Formula, System, Functional, Remark, Ideal tensile strength σ_max (peak normal stress) [GPa]
Σ59 (553)[1-10] symmetric tilt grain boundary in fcc Cu, "50-site bicrystal supercell, smallest width 2.5 Å, 12 Å between boundaries, stretched along the boundary normal at 0 K with lateral dimensions fixed, 450 eV energy cutoff", PBEsol, not checked against measurements; usually a few % past an instability, 19.2
Σ11 (332)[1-10] symmetric tilt grain boundary in bcc Mo, "38-site bicrystal supercell, smallest width 4.5 Å, 13 Å between boundaries, stretched along the boundary normal at 0 K with lateral dimensions fixed, 450 eV energy cutoff", RPBE, not checked against measurements; usually a few % past an instability, 24.8